Computed values

TiMo3 (P2/m) was studied in GGA-PBEsol, where its mean distance between the titanium site and the 8 closest atoms equals 2.708 Å.